YPd<sub>2</sub>Si<sub>2</sub> (space group I4/mmm) by r2SCAN+rVV10 -> average volume per atom 16.8 Å^3/atom
CsCuF<sub>4</sub> (space group I4/mcm) by r2SCAN+U -> density 3.85 g/cm³, E<sub>hull</sub> (compound itself excluded from the hull) 59 meV per atom
GdNiC2 (space group Amm2), (100) surface by r2SCAN meta-GGA -> surface formation energy 1.77 J/m^2
Sr<sub>3</sub>InP<sub>3</sub> (space group Pnma) by r2SCAN meta-GGA -> ΔE<sub>f</sub> -1.16 eV/atom
Fe<sub>2</sub>P<sub>5</sub>O<sub>16</sub> (space group P2/c) by a learned potential, on slabs that it relaxed and DFT didn't -> Wulff-averaged surface energy from slabs optimized by a machine learning interatomic potential without DFT relaxation 0.60 J/m^2, area fraction of the dominant facet family in the Wulff shape (MLIP-relaxed slabs, no DFT relaxation) 38 %, equilibrium morphology flatness from MLFF-optimised slabs without DFT re-optimisation 1.18, Wulff shape elongation (MLIP-relaxed slabs, no DFT relaxation) 1.08, ECS sphericity from MLFF-relaxed slabs without DFT relaxation 0.89
MnPd3Cu4 (space group Immm) by r2SCAN meta-GGA -> density 9.87 g/cm³, E<sub>hull</sub> (compound itself excluded from the hull) 15 meV per atom, cohesive energy 4.11 eV/atom, DOS(E<sub>F</sub>) 0.27 per eV per atom
La<sub>5</sub>Pb<sub>4</sub> (space group Pnma), (100)-oriented surface by r2SCAN meta-GGA -> surface formation energy 0.83 J/m^2
CaGeSe<sub>2</sub> (space group P4/mmm) by r2SCAN+rVV10 -> calculated E<sub>g</sub> 0.53 eV
scandium monosilicide (ScSi) (space group Pnma) by r2SCAN meta-GGA -> calculated E<sub>g</sub> 0.00 eV; vs experiment: ScSi (Cmcm): band gap = 0 eV (metallic, no gap)
γ-TiAl (space group P4/mmm), (110) surface by r2SCAN meta-GGA -> surface formation energy 1.69 J/m^2
AgP15 (space group P-1), Ge on P's site by the study of a defect (r2SCAN+rVV10, along one configuration coordinate) -> FWHM of the defect emission band at 300 K 0.19 eV, Huang–Rhys parameter S of the defect center 3.7
MgGa2As2 (space group R-3m) by r2SCAN meta-GGA -> total magnetic moment per atom 0.00 Bohr magnetons per atom
Co<sub>3</sub>ZnC (space group Pm-3m), (100)-oriented surface by r2SCAN meta-GGA (remark: on the CoZn side of (100), next to Co) -> kinetic barrier to dissociation of surface-bound NH<sub>3</sub> with the r2SCAN meta-GGA 1.36 eV, activation barrier E<sub>a</sub> for dissociative adsorption of NH<sub>3</sub>(g) calculated with the r2SCAN functional 0.29 eV, E<sub>TS</sub> for NH<sub>3</sub> dissociation in r2SCAN 0.293 eV
manganese pyroantimonate (Mn<sub>2</sub>Sb<sub>2</sub>O<sub>7</sub>) (space group Fd-3m) by r2SCAN meta-GGA -> elongation ratio of the Wulff shape 1, Wulff shape flatness 1
CaCdSe<sub>2</sub> (space group P-4m2), (112)-oriented surface by r2SCAN+rVV10 -> surface formation energy 0.51 J/m^2
TiCoGa<sub>5</sub> (space group P4/mmm) by r2SCAN+rVV10 -> ΔE<sub>f</sub> -0.34 eV/atom
Tl2ZrO3 (space group P21/m), (100) surface by band alignment in G0W0 (on r2SCAN's bands) (remark: about 0.3 eV less on a face of like energy) -> conduction-band discontinuity ΔE<sub>C</sub> with respect to GaAs (one-shot GW, lowest-energy surface) 0.95 eV
YMgCo<sub>2</sub>Ni<sub>2</sub> (space group Imm2), (013)-oriented surface by r2SCAN meta-GGA -> surface formation energy 1.77 J/m^2
Cs<sub>3</sub>Sr<sub>2</sub>Cl<sub>7</sub> (space group I4/mmm) by r2SCAN meta-GGA -> density 2.99 g/cm³, E<sub>hull</sub> (compound itself excluded from the hull) 13 meV per atom, cohesive energy 3.79 eV/atom
Ga<sub>4</sub>GeSb<sub>2</sub>Se (space group I-4) by r2SCAN+rVV10 -> K<sub>0</sub> 58 GPa
YBiTe<sub>3</sub> (space group R3m) by HSE06+D3 -> average volume per atom 32.0 Å^3/atom
HoAgTe<sub>2</sub> (space group P-42<sub>1</sub>m) by HSE06 with spin-orbit coupling where it matters, averaged at 300 K, over all directions (remark: without spin-orbit coupling) -> direction-averaged hole mass from HSE06 0.41 m_e
In<sub>2</sub>SiTe (space group I-42d) by r2SCAN+rVV10 -> total magnetic moment per atom 0.00 Bohr magnetons per atom
LaCoNi<sub>4</sub> (space group Cmmm) by r2SCAN meta-GGA -> density 8.42 g/cm³, E<sub>hull</sub> (compound itself excluded from the hull) 35 meV per atom, cohesive energy 4.72 eV/atom, DOS(E<sub>F</sub>) 0.75 per eV per atom
Mg5VO6 (space group C2/m) by r2SCAN+U -> K<sub>0</sub> 170 GPa
Y2Ir2O7 (space group Fd-3m), (331) surface by r2SCAN+rVV10 -> surface formation energy 1.96 J/m^2
Cu2SiSeS2 (space group Imm2) by r2SCAN meta-GGA -> density 4.45 g/cm³, E<sub>hull</sub> (compound itself excluded from the hull) 5 meV per atom, cohesive energy 3.97 eV/atom
Li<sub>2</sub>ZrBr<sub>6</sub> (space group P-31m) by r2SCAN+rVV10 -> shear modulus μ 10 GPa, tensile modulus 26 GPa
ZnBe<sub>3</sub>Te<sub>4</sub> (space group I-42m), V<sub>Zn</sub><sup>×</sup> by r2SCAN+rVV10 -> net magnetic moment of the vacancy supercell relative to the pristine supercell 0.00 μB
Sc2TiPt3 (space group Immm), neutral Pt vacancy by r2SCAN meta-GGA -> net magnetic moment of the vacancy supercell relative to the pristine supercell 0.00 μB
Sr<sub>3</sub>Cu<sub>3</sub>Zn (space group Cmcm) by r2SCAN meta-GGA -> total magnetic moment per atom 0.00 Bohr magnetons per atom
CaFe2O4-type NaRu<sub>2</sub>O<sub>4</sub> by r2SCAN meta-GGA -> highest magnetic moment on any atom 0.80 μB, μ_0M_s 0.00 T, unsigned degree of spin polarisation at E<sub>F</sub> 0.00 %, energy by which FM order is favored over the best competing order -10 meV per magnetic atom